GaAl₂PSb₂ [Cm]
functional: PET-OMAD-S+D3(BJ) (machine-learned potential)
lowest zone-center optical phonon frequency (negative if imaginary): 56.87 1/cm

Ti₆CN₂ [P4₂/mnm]
functional: PET-MAD-S 1.6 (machine-learned potential)
lowest zone-center optical phonon frequency (negative if imaginary): 136.9 1/cm

KInSe [Cmcm]
functional: MACE-MPA-0 (machine-learned potential)
lowest zone-center optical phonon frequency (negative if imaginary): 38.66 1/cm

InGa₃AlP₅ [Cm]
functional: DFT-PBEsol
lowest zone-center optical phonon frequency (negative if imaginary): 67.24 1/cm

half-Heusler HfRhAs
functional: PET-MAD-S 1.6 (machine-learned potential)
lowest zone-center optical phonon frequency (negative if imaginary): 172.0 1/cm

CdSn₃Se₄ [R3̄m]
functional: DFT-PBEsol
lowest zone-center optical phonon frequency (negative if imaginary): 49.81 1/cm

CdAt₂ [R3̄m]
functional: PET-MAD-S 1.6+D3(BJ) (machine-learned potential)
lowest zone-center optical phonon frequency (negative if imaginary): 39.27 1/cm

KNa₂P [Fm3̄m]
functional: DFT-PBEsol
lowest zone-center optical phonon frequency (negative if imaginary): 126.7 1/cm
extraordinary minus ordinary refractive index: 0.000

Ba₂ZnAl₂ [Immm]
functional: DFT-PBEsol
lowest zone-center optical phonon frequency (negative if imaginary): 50.04 1/cm

Sc2TeSe [P-6m2]
functional: DFT-PBEsol
lowest zone-center optical phonon frequency (negative if imaginary): 136.0 1/cm

MnPd₂Ga [I4/mmm]
functional: MACE-MPA-0 (machine-learned potential)
lowest zone-center optical phonon frequency (negative if imaginary): 102.2 1/cm

MgVO₃ [Cmcm]
functional: PET-OMat-S+D3(BJ) (machine-learned potential)
lowest zone-center optical phonon frequency (negative if imaginary): 76.86 1/cm